Relaxed structures from a DFT study of Zn at the coincidence interface of Mo(110) with bcc Ta(110)

They can include metastable forms and reference structures, such as a clean host or a free molecule. Learned potentials proposed many of the starting structures, and made any amorphous part.

A periodic cell (Mo54Ta32Zn), relaxed in r2SCAN with the first 17 atoms held:
87
Lattice="8.1857 0 0 -2.7286 7.7175 0 -0.6268 1.2572 22.9193" pbc="T T T"
Ta 3.364 1.287 19.558
Ta 6.138 2.074 19.581
Ta 0.764 3.126 19.567
Ta 3.575 4.18 19.581
Ta -1.836 4.964 19.558
Ta 0.819 6.128 19.581
Ta 3.491 6.987 19.611
Ta -2.021 7.843 19.581
Mo 5.173 5.881 21.932
Mo 1.683 8.348 21.932
Mo 3.439 3.192 22.01
Mo 6.141 3.328 22.01
Mo -0.281 5.822 22.01
Mo 2.494 5.797 21.977
Mo -1.053 8.415 22.01
Mo 4.36 8.436 21.977
Mo 0.693 3.268 22.154
Mo 0.438 0.749 1.316
Mo 3.206 0.724 1.3
Mo 5.913 0.751 1.312
Mo 2.258 3.32 1.31
Mo 4.975 3.331 1.317
Mo -0.51 3.353 1.301
Mo -1.386 5.906 1.317
Mo 1.36 5.883 1.314
Mo 4.082 5.895 1.284
Mo 1.365 2.057 3.517
Mo 4.094 2.059 3.522
Mo 6.821 2.056 3.528
Mo 0.459 4.632 3.525
Mo 3.184 4.63 3.532
Mo 5.907 4.635 3.527
Mo -0.454 7.201 3.522
Mo 2.279 7.199 3.521
Mo 5.003 7.204 3.535
Mo 0.474 0.795 5.759
Mo 3.204 0.797 5.757
Mo 5.929 0.799 5.759
Mo -0.434 3.369 5.758
Mo 2.295 3.37 5.76
Mo 5.021 3.369 5.76
Mo -1.344 5.942 5.762
Mo 1.384 5.943 5.758
Mo 4.109 5.945 5.756
Mo 1.394 2.105 8
Mo 4.121 2.095 7.975
Mo 6.857 2.096 7.983
Mo 0.498 4.674 7.981
Mo 3.209 4.675 7.984
Mo 5.947 4.678 7.97
Mo 2.312 7.244 8.001
Mo -0.416 7.256 7.968
Mo 5.032 7.257 7.983
Mo 5.036 3.388 10.145
Mo -1.291 6.015 10.129
Mo 0.513 0.838 10.209
Mo 3.239 0.849 10.212
Mo 5.962 0.856 10.215
Mo -0.401 3.419 10.212
Mo 2.338 3.417 10.214
Mo 1.409 5.992 10.209
Mo 4.148 5.988 10.213
Zn 5.962 4.702 12.172
Ta 7.017 2.204 12.538
Ta 0.453 4.664 12.5
Ta 3.255 4.859 12.54
Ta 5.04 7.217 12.492
Ta 1.556 2.112 12.562
Ta 4.286 2.324 12.564
Ta -0.446 7.209 12.564
Ta 2.264 7.399 12.559
Ta 6.188 4.988 14.819
Ta 3.378 1.063 14.965
Ta 0.57 3.118 15.04
Ta 0.813 5.971 14.978
Ta 3.56 6.789 15.028
Ta -2.038 7.956 14.981
Ta 6.061 1.972 15.068
Ta 3.394 3.901 15.074
Ta 7.538 1.133 17.29
Ta 2.059 2.123 17.303
Ta 4.829 3.073 17.299
Ta -0.649 4.063 17.257
Ta 2.11 5.026 17.296
Ta 4.888 5.943 17.257
Ta -0.625 6.945 17.281
Ta 2.087 7.894 17.286

A periodic cell (Mo54Ta32Zn), relaxed in r2SCAN with the first 17 atoms held:
87
Lattice="8.1857 0 0 -2.7286 7.7175 0 -0.6268 1.2572 22.9193" pbc="T T T"
Ta 3.364 1.287 19.558
Ta 6.138 2.074 19.581
Ta 0.764 3.126 19.567
Ta 3.575 4.18 19.581
Ta -1.836 4.964 19.558
Ta 0.819 6.128 19.581
Ta 3.491 6.987 19.611
Ta -2.021 7.843 19.581
Mo 5.173 5.881 21.932
Mo 1.683 8.348 21.932
Mo 3.439 3.192 22.01
Mo 6.141 3.328 22.01
Mo -0.281 5.822 22.01
Mo 2.494 5.797 21.977
Mo -1.053 8.415 22.01
Mo 4.36 8.436 21.977
Mo 0.693 3.268 22.154
Mo 0.422 0.721 1.315
Mo 3.186 0.695 1.3
Mo 5.894 0.719 1.312
Mo -0.531 3.325 1.306
Mo 2.238 3.294 1.31
Mo 4.955 3.3 1.321
Mo -1.408 5.875 1.31
Mo 1.336 5.856 1.315
Mo 4.061 5.866 1.291
Mo 1.33 2.013 3.518
Mo 4.063 2.015 3.52
Mo 6.793 2.007 3.523
Mo 0.429 4.583 3.537
Mo 3.149 4.587 3.53
Mo 5.875 4.59 3.526
Mo -0.487 7.154 3.52
Mo 2.248 7.151 3.522
Mo 4.967 7.16 3.544
Mo 3.145 0.714 5.727
Mo 4.984 3.314 5.728
Mo 0.425 0.724 5.752
Mo 5.861 0.743 5.791
Mo -0.488 3.306 5.751
Mo 2.265 3.286 5.791
Mo -1.392 5.874 5.761
Mo 1.332 5.874 5.751
Mo 4.067 5.874 5.75
Mo 1.31 2.015 7.971
Zn 4.067 2.019 7.97
Mo 6.828 2.019 7.979
Mo 0.427 4.594 7.984
Mo 3.146 4.619 7.98
Mo 5.873 4.576 7.983
Mo 2.253 7.136 7.971
Mo -0.464 7.187 7.963
Mo 4.979 7.163 7.985
Mo 0.447 0.708 10.189
Mo 3.148 0.72 10.197
Mo 5.858 0.748 10.158
Mo -0.47 3.295 10.186
Mo 2.268 3.283 10.159
Mo 4.987 3.319 10.215
Mo -1.393 5.872 10.184
Mo 1.308 5.887 10.192
Mo 4.05 5.882 10.185
Mo 5.813 4.494 12.445
Ta 1.433 2.002 12.536
Ta 6.907 1.966 12.472
Ta 4.133 2.113 12.476
Ta 0.311 4.567 12.489
Ta 3.068 4.681 12.476
Ta 4.999 7.049 12.476
Ta 2.204 7.251 12.532
Ta -0.496 7.136 12.593
Ta -1.854 5.182 14.939
Ta 3.397 1.08 14.977
Ta 6.06 2.164 15.033
Ta 0.696 3.157 15.024
Ta 3.574 3.958 15.037
Ta 0.911 5.976 14.971
Ta 3.56 6.919 15.009
Ta -2.059 8.048 14.971
Ta 7.547 1.189 17.286
Ta 2.088 2.153 17.294
Ta 4.856 3.109 17.27
Ta -0.583 4.088 17.266
Ta 2.162 5.05 17.292
Ta 4.887 6.014 17.266
Ta -0.599 6.977 17.276
Ta 2.11 7.922 17.281

A periodic cell (Mo54Ta32Zn), relaxed in r2SCAN with the first 17 atoms held:
87
Lattice="8.1857 0 0 -2.7286 7.7175 0 -0.6268 1.2572 22.9193" pbc="T T T"
Ta 3.364 1.287 19.558
Ta 6.138 2.074 19.581
Ta 0.764 3.126 19.567
Ta 3.575 4.18 19.581
Ta -1.836 4.964 19.558
Ta 0.819 6.128 19.581
Ta 3.491 6.987 19.611
Ta -2.021 7.843 19.581
Mo 5.173 5.881 21.932
Mo 1.683 8.348 21.932
Mo 3.439 3.192 22.01
Mo 6.141 3.328 22.01
Mo -0.281 5.822 22.01
Mo 2.494 5.797 21.977
Mo -1.053 8.415 22.01
Mo 4.36 8.436 21.977
Mo 0.693 3.268 22.154
Mo 0.417 0.72 1.313
Mo 3.183 0.69 1.302
Mo 5.888 0.719 1.313
Mo -0.533 3.323 1.306
Mo 2.24 3.289 1.312
Mo 4.956 3.299 1.315
Mo -1.409 5.876 1.317
Mo 1.338 5.852 1.315
Mo 4.06 5.864 1.291
Mo 1.327 2.009 3.52
Mo 4.06 2.009 3.521
Mo 6.79 1.999 3.54
Mo 0.424 4.577 3.522
Mo 3.143 4.581 3.545
Mo 5.868 4.579 3.527
Mo -0.492 7.148 3.519
Mo 2.246 7.147 3.524
Mo 4.963 7.152 3.531
Mo 3.16 0.734 5.726
Mo -1.41 5.846 5.726
Mo 0.438 0.703 5.793
Mo 5.872 0.723 5.754
Mo -0.498 3.294 5.753
Mo 2.243 3.29 5.753
Mo 4.966 3.29 5.76
Mo 1.31 5.879 5.792
Mo 4.059 5.859 5.753
Mo 1.319 2.03 7.974
Mo 4.037 1.976 7.978
Mo 6.783 2.002 7.991
Mo 0.425 4.549 7.975
Mo 3.146 4.571 7.992
Mo 5.891 4.599 7.985
Mo 2.268 7.15 7.974
Mo 4.939 7.145 7.976
Zn -0.487 7.152 7.957
Mo 0.469 0.678 10.155
Mo 3.153 0.722 10.196
Mo 5.882 0.713 10.195
Mo -0.48 3.283 10.188
Mo 2.232 3.291 10.196
Mo 4.971 3.297 10.214
Mo -1.407 5.849 10.192
Mo 1.274 5.894 10.156
Mo 4.044 5.869 10.188
Ta 6.908 1.934 12.471
Ta 1.428 1.993 12.53
Ta 4.13 2.104 12.492
Mo 5.797 4.467 12.454
Ta 0.284 4.558 12.499
Ta 3.044 4.67 12.472
Ta 5.003 7.016 12.486
Ta 2.198 7.24 12.526
Ta -0.497 7.132 12.571
Ta -1.847 5.196 14.935
Ta 3.407 1.095 14.979
Ta 6.078 2.193 15.035
Ta 0.722 3.165 15.028
Ta 3.587 3.986 15.039
Ta 0.915 5.985 14.963
Ta 3.557 6.95 15.012
Ta -2.052 8.057 14.96
Ta 7.552 1.199 17.285
Ta 2.094 2.161 17.292
Ta 4.862 3.121 17.269
Ta -0.575 4.096 17.267
Ta 2.167 5.058 17.292
Ta 4.89 6.027 17.267
Ta -0.594 6.983 17.273
Ta 2.116 7.932 17.28

A periodic cell (Mo54Ta32Zn), relaxed in r2SCAN with the first 17 atoms held:
87
Lattice="8.1857 0 0 -2.7286 7.7175 0 -0.6268 1.2572 22.9193" pbc="T T T"
Ta 3.364 1.287 19.558
Ta 6.138 2.074 19.581
Ta 0.764 3.126 19.567
Ta 3.575 4.18 19.581
Ta -1.836 4.964 19.558
Ta 0.819 6.128 19.581
Ta 3.491 6.987 19.611
Ta -2.021 7.843 19.581
Mo 5.173 5.881 21.932
Mo 1.683 8.348 21.932
Mo 3.439 3.192 22.01
Mo 6.141 3.328 22.01
Mo -0.281 5.822 22.01
Mo 2.494 5.797 21.977
Mo -1.053 8.415 22.01
Mo 4.36 8.436 21.977
Mo 0.693 3.268 22.154
Mo 0.417 0.713 1.314
Mo 3.183 0.686 1.294
Mo 5.887 0.714 1.312
Mo -0.531 3.316 1.304
Mo 2.237 3.286 1.311
Mo 4.954 3.294 1.321
Mo 1.332 5.849 1.315
Mo -1.413 5.869 1.315
Mo 4.054 5.861 1.291
Mo 1.323 2.001 3.534
Mo 4.053 1.998 3.52
Mo 6.784 1.994 3.524
Mo 0.42 4.572 3.52
Mo 3.141 4.573 3.529
Mo 5.865 4.573 3.525
Mo -0.495 7.143 3.519
Mo 2.242 7.138 3.538
Mo 4.96 7.146 3.528
Mo 4.953 3.268 5.728
Mo -1.394 5.87 5.727
Mo 1.325 5.86 5.749
Mo 0.417 0.71 5.751
Mo 3.144 0.71 5.762
Mo 5.867 0.709 5.75
Mo -0.518 3.299 5.79
Mo 2.233 3.28 5.751
Mo 4.072 5.84 5.789
Mo 1.322 1.992 7.983
Mo 4.061 2.008 7.977
Mo 6.788 1.959 7.977
Mo 0.438 4.572 7.974
Mo 3.104 4.561 7.977
Zn 5.864 4.558 7.966
Mo -0.507 7.122 7.962
Mo 2.231 7.138 7.982
Mo 4.957 7.164 7.975
Mo 4.068 5.833 10.149
Mo 0.433 0.685 10.188
Mo 3.139 0.703 10.188
Mo 5.875 0.699 10.191
Mo -0.519 3.291 10.15
Mo 2.22 3.281 10.192
Mo 4.955 3.276 10.221
Mo -1.403 5.855 10.19
Mo 1.293 5.864 10.19
Mo 5.783 4.445 12.442
Ta 6.892 1.916 12.474
Ta 1.401 1.985 12.521
Ta 4.109 2.076 12.486
Ta 0.265 4.546 12.502
Ta 3.03 4.648 12.477
Ta 4.996 6.996 12.49
Ta 2.199 7.212 12.517
Ta -0.501 7.126 12.589
Ta -1.844 5.201 14.932
Ta 3.405 1.091 14.98
Ta 6.074 2.203 15.032
Ta 0.727 3.168 15.026
Ta 3.599 3.984 15.035
Ta 0.919 5.983 14.969
Ta 3.557 6.953 15.011
Ta -2.055 8.059 14.968
Ta 7.551 1.199 17.286
Ta 2.094 2.162 17.293
Ta 4.863 3.122 17.266
Ta -0.573 4.098 17.268
Ta 2.168 5.059 17.293
Ta 4.893 6.027 17.267
Ta -0.593 6.983 17.274
Ta 2.116 7.932 17.279

A periodic cell (Mo54Ta32Zn), relaxed in r2SCAN with the first 17 atoms held:
87
Lattice="8.1857 0 0 -2.7286 7.7175 0 -0.6268 1.2572 22.9193" pbc="T T T"
Ta 3.364 1.287 19.558
Ta 6.138 2.074 19.581
Ta 0.764 3.126 19.567
Ta 3.575 4.18 19.581
Ta -1.836 4.964 19.558
Ta 0.819 6.128 19.581
Ta 3.491 6.987 19.611
Ta -2.021 7.843 19.581
Mo 5.173 5.881 21.932
Mo 1.683 8.348 21.932
Mo 3.439 3.192 22.01
Mo 6.141 3.328 22.01
Mo -0.281 5.822 22.01
Mo 2.494 5.797 21.977
Mo -1.053 8.415 22.01
Mo 4.36 8.436 21.977
Mo 0.693 3.268 22.154
Mo 0.419 0.719 1.313
Mo 3.185 0.689 1.3
Mo 5.892 0.716 1.311
Mo -0.532 3.321 1.303
Mo 2.236 3.287 1.311
Mo 4.952 3.298 1.32
Mo 1.338 5.85 1.314
Mo -1.413 5.875 1.315
Mo 4.058 5.863 1.285
Mo 1.331 2.002 3.521
Mo 4.061 2.005 3.52
Mo 6.783 2.002 3.522
Mo 0.418 4.581 3.52
Mo 3.149 4.578 3.529
Mo 5.874 4.575 3.539
Mo -0.49 7.144 3.517
Mo 2.239 7.149 3.539
Mo 4.966 7.147 3.53
Mo 0.407 0.7 5.726
Mo 2.249 3.305 5.724
Mo 3.13 0.728 5.794
Mo 5.878 0.71 5.751
Mo -0.472 3.277 5.788
Mo 4.965 3.291 5.75
Mo -1.402 5.863 5.754
Mo 1.335 5.86 5.751
Mo 4.059 5.861 5.76
Zn 1.328 2.003 7.963
Mo 4.088 1.997 7.97
Mo 6.755 1.998 7.974
Mo 0.412 4.605 7.974
Mo 3.137 4.551 7.982
Mo 5.879 4.578 7.989
Mo -0.478 7.121 7.963
Mo 2.242 7.144 7.984
Mo 4.985 7.165 7.978
Mo -0.443 3.252 10.149
Mo 0.435 0.684 10.196
Mo 3.12 0.733 10.153
Mo 5.886 0.704 10.192
Mo 2.243 3.29 10.204
Mo 4.972 3.291 10.204
Mo -1.403 5.855 10.187
Mo 1.309 5.864 10.191
Mo 4.045 5.863 10.191
Mo 5.818 4.455 12.42
Ta 6.912 1.92 12.472
Ta 1.429 1.991 12.535
Ta 4.128 2.092 12.464
Ta 0.294 4.551 12.495
Ta 3.054 4.661 12.508
Ta 4.995 7.003 12.509
Ta 2.195 7.228 12.518
Ta -0.502 7.128 12.571
Ta -1.853 5.192 14.93
Ta 3.405 1.091 14.974
Ta 6.068 2.19 15.027
Ta 0.712 3.167 15.025
Ta 3.59 3.975 15.049
Ta 0.908 5.984 14.966
Ta 3.548 6.947 15.019
Ta -2.056 8.053 14.966
Ta 7.548 1.197 17.285
Ta 2.093 2.16 17.291
Ta 4.862 3.116 17.266
Ta -0.577 4.095 17.265
Ta 2.163 5.057 17.295
Ta 4.891 6.023 17.267
Ta -0.597 6.981 17.273
Ta 2.112 7.931 17.279

A periodic cell (Mo54Ta32Zn), relaxed in r2SCAN with the first 17 atoms held:
87
Lattice="8.1857 0 0 -2.7286 7.7175 0 -0.6268 1.2572 22.9193" pbc="T T T"
Ta 3.364 1.287 19.558
Ta 6.138 2.074 19.581
Ta 0.764 3.126 19.567
Ta 3.575 4.18 19.581
Ta -1.836 4.964 19.558
Ta 0.819 6.128 19.581
Ta 3.491 6.987 19.611
Ta -2.021 7.843 19.581
Mo 5.173 5.881 21.932
Mo 1.683 8.348 21.932
Mo 3.439 3.192 22.01
Mo 6.141 3.328 22.01
Mo -0.281 5.822 22.01
Mo 2.494 5.797 21.977
Mo -1.053 8.415 22.01
Mo 4.36 8.436 21.977
Mo 0.693 3.268 22.154
Mo 0.414 0.721 1.314
Mo 3.181 0.693 1.301
Mo 5.887 0.718 1.312
Mo -0.533 3.323 1.296
Mo 2.235 3.292 1.312
Mo 4.955 3.299 1.32
Mo -1.409 5.875 1.315
Mo 1.336 5.855 1.314
Mo 4.058 5.865 1.29
Mo 1.331 2.003 3.534
Mo 4.053 2.012 3.522
Mo 6.783 2.008 3.523
Mo 0.418 4.581 3.523
Mo 3.147 4.578 3.528
Mo 5.863 4.586 3.539
Mo 2.24 7.15 3.524
Mo -0.498 7.152 3.517
Mo 4.967 7.15 3.528
Mo 5.883 0.736 5.723
Mo 1.316 5.852 5.725
Mo 0.412 0.726 5.753
Mo 3.164 0.706 5.793
Mo -0.496 3.296 5.76
Mo 2.229 3.297 5.752
Mo 4.967 3.292 5.751
Mo -1.401 5.863 5.753
Mo 4.035 5.883 5.787
Mo 1.323 2.011 7.985
Mo 4.039 2.034 7.97
Mo 6.766 1.991 7.983
Mo 0.425 4.604 7.979
Mo 3.151 4.551 7.975
Mo 5.874 4.584 7.99
Mo -0.523 7.155 7.963
Zn 2.237 7.153 7.963
Mo 4.998 7.158 7.975
Mo 4.001 5.899 10.148
Mo 0.429 0.705 10.19
Mo 3.173 0.701 10.153
Mo 5.878 0.727 10.201
Mo -0.486 3.286 10.192
Mo 2.221 3.298 10.193
Mo 4.965 3.3 10.203
Mo -1.404 5.859 10.188
Mo 1.29 5.87 10.196
Mo 5.779 4.49 12.419
Ta 1.418 1.989 12.523
Ta 6.898 1.95 12.504
Ta 4.118 2.105 12.464
Ta 0.273 4.551 12.522
Ta 3.027 4.672 12.476
Ta 4.991 7.03 12.482
Ta 2.198 7.246 12.53
Ta -0.498 7.13 12.573
Ta -1.85 5.188 14.932
Ta 3.403 1.091 14.973
Ta 6.065 2.188 15.043
Ta 0.72 3.157 15.035
Ta 3.587 3.973 15.032
Ta 0.911 5.981 14.968
Ta 3.563 6.935 15.009
Ta -2.049 8.049 14.965
Ta 7.552 1.194 17.288
Ta 2.094 2.157 17.294
Ta 4.858 3.118 17.267
Ta -0.577 4.092 17.269
Ta 2.166 5.054 17.291
Ta 4.892 6.023 17.265
Ta -0.595 6.979 17.273
Ta 2.114 7.928 17.278

A slab (Mo54Ta32Zn), relaxed in r2SCAN with the first 17 atoms held:
87
Lattice="8.1857 0 0 -2.7286 7.7175 0 0 0 35.09" pbc="T T F"
Ta 0.708 0.125 13.314
Ta 3.364 1.287 13.292
Ta 6.138 2.074 13.314
Ta 0.764 3.126 13.301
Ta 3.575 4.18 13.314
Ta 6.35 4.964 13.292
Ta 0.819 6.128 13.314
Ta 3.491 6.987 13.344
Mo 4.412 0.63 15.666
Mo 1.676 0.697 15.743
Mo 7.089 0.718 15.71
Mo 3.439 3.192 15.743
Mo 6.141 3.328 15.743
Mo -0.281 5.822 15.743
Mo 2.494 5.797 15.71
Mo 5.173 5.881 15.666
Mo 0.693 3.268 15.888
Ta 4.868 0.216 6.508
Ta 7.594 1.196 6.509
Ta 2.139 2.147 6.512
Ta 4.86 3.118 6.508
Ta -0.604 4.089 6.508
Ta 2.128 5.038 6.511
Ta 4.851 6.018 6.505
Ta -0.599 6.977 6.507
Ta 0.76 0.217 8.708
Ta 3.488 1.194 8.712
Ta 6.22 2.144 8.707
Ta 0.767 3.118 8.717
Ta 3.5 4.091 8.711
Ta 6.231 5.042 8.708
Ta 0.775 6.019 8.709
Ta 3.497 6.976 8.706
Ta 4.849 0.235 11.01
Ta 7.58 1.182 11.013
Ta 2.121 2.161 11.03
Ta 4.866 3.119 11.015
Ta -0.586 4.076 11.019
Ta 2.134 5.06 11.021
Ta 4.872 6.006 11.006
Ta -0.599 6.973 11.014
Mo 2.558 1.948 17.948
Mo 3.431 7.119 17.941
Mo -0.209 1.976 17.966
Mo 5.262 1.974 17.962
Mo 1.61 4.547 17.962
Mo -1.163 4.578 17.954
Mo 4.326 4.554 17.969
Mo -2.038 7.132 17.964
Mo 0.708 7.109 17.966
Mo 1.608 0.687 20.174
Mo 4.342 0.688 20.174
Mo 7.066 0.691 20.185
Mo 0.701 3.262 20.17
Mo 3.431 3.266 20.174
Mo 6.157 3.261 20.177
Mo -0.208 5.836 20.175
Mo 2.519 5.836 20.184
Mo 5.242 5.838 20.181
Mo -0.211 1.973 22.412
Mo 2.52 1.976 22.408
Mo 5.246 1.979 22.41
Mo -1.119 4.549 22.41
Mo 1.612 4.552 22.412
Mo 4.341 4.551 22.41
Mo -2.029 7.118 22.41
Mo 0.698 7.123 22.409
Mo 3.427 7.122 22.41
Mo 1.617 0.7 24.64
Mo 7.064 0.701 24.645
Mo 3.423 3.253 24.64
Mo 6.16 3.256 24.643
Mo -0.202 5.836 24.644
Mo 2.509 5.834 24.645
Mo 4.35 0.682 24.655
Mo 0.689 3.271 24.656
Mo 5.246 5.836 24.654
Mo -0.22 1.986 26.78
Mo 2.522 1.975 26.757
Mo 5.256 1.969 26.785
Mo 4.316 4.513 26.765
Mo -1.131 4.561 26.827
Mo 1.599 4.557 26.78
Mo 0.71 7.115 26.786
Mo 3.436 7.115 26.829
Mo -2.004 7.157 26.766
Zn 5.23 5.847 28.786

A slab (Mo54Ta32Zn), relaxed in r2SCAN with the first 17 atoms held:
87
Lattice="8.1857 0 0 -2.7286 7.7175 0 0 0 35.09" pbc="T T F"
Ta 0.708 0.125 13.314
Ta 3.364 1.287 13.292
Ta 6.138 2.074 13.314
Ta 0.764 3.126 13.301
Ta 3.575 4.18 13.314
Ta 6.35 4.964 13.292
Ta 0.819 6.128 13.314
Ta 3.491 6.987 13.344
Mo 4.412 0.63 15.666
Mo 1.676 0.697 15.743
Mo 7.089 0.718 15.71
Mo 3.439 3.192 15.743
Mo 6.141 3.328 15.743
Mo -0.281 5.822 15.743
Mo 2.494 5.797 15.71
Mo 5.173 5.881 15.666
Mo 0.693 3.268 15.888
Zn 5.997 4.739 4.551
Ta 4.872 0.189 6.486
Ta 7.546 1.223 6.482
Ta 2.109 2.142 6.493
Ta 4.835 3.079 6.495
Ta -0.507 4.1 6.515
Ta 2.168 5.007 6.487
Ta 4.831 6.116 6.513
Ta -0.605 6.97 6.467
Ta 0.758 0.222 8.701
Ta 3.485 1.19 8.699
Ta 6.212 2.146 8.714
Ta 0.785 3.115 8.746
Ta 3.502 4.085 8.715
Ta 6.238 5.053 8.693
Ta 0.779 6.019 8.704
Ta 3.484 6.995 8.732
Ta 4.845 0.233 11.01
Ta 7.578 1.186 11.014
Ta 2.12 2.157 11.03
Ta 4.866 3.12 11.012
Ta -0.589 4.085 11.018
Ta 2.136 5.06 11.023
Ta 4.881 6.006 11.004
Ta -0.598 6.973 11.014
Mo 3.429 7.119 17.941
Mo 2.557 1.947 17.95
Mo -0.21 1.975 17.964
Mo 5.262 1.973 17.96
Mo 1.609 4.547 17.96
Mo -1.162 4.576 17.954
Mo 4.325 4.553 17.969
Mo -2.039 7.131 17.963
Mo 0.707 7.108 17.964
Mo 1.608 0.686 20.173
Mo 4.341 0.685 20.177
Mo 7.066 0.69 20.183
Mo 0.699 3.261 20.172
Mo 3.429 3.263 20.173
Mo 6.155 3.259 20.176
Mo -0.209 5.835 20.174
Mo 2.518 5.834 20.183
Mo 5.241 5.836 20.179
Mo -0.213 1.972 22.412
Mo 2.518 1.973 22.409
Mo 5.244 1.975 22.41
Mo -1.121 4.547 22.41
Mo 1.609 4.548 22.412
Mo 4.338 4.547 22.41
Mo -2.03 7.117 22.41
Mo 0.697 7.121 22.41
Mo 3.427 7.119 22.41
Mo 1.609 0.688 24.651
Mo 4.337 0.687 24.652
Mo 7.066 0.689 24.652
Mo 0.698 3.26 24.653
Mo 3.427 3.259 24.651
Mo 6.155 3.261 24.651
Mo -0.212 5.833 24.652
Mo 2.516 5.831 24.652
Mo 5.245 5.833 24.653
Mo -0.211 1.974 26.768
Mo 2.521 1.971 26.772
Mo 5.245 1.974 26.773
Mo -1.125 4.548 26.772
Mo 1.607 4.545 26.769
Mo 4.337 4.545 26.773
Mo -2.03 7.118 26.773
Mo 0.697 7.118 26.772
Mo 3.426 7.119 26.773
